DyVPt2 (space group No. 62) by PBE -> E_form -0.76 eV per atom